DFT results

We ran LDA on Mg3Zn4S5Se2 (R3m, #160) (remark: doubtful: it includes the strain energy of another functional's geometry) and found that its ΔH_f is -1.04 eV/atom.